Ge2SiN4 in Pm was studied in DFT (PBE), where its electron effective mass m* equals 0.33 m₀.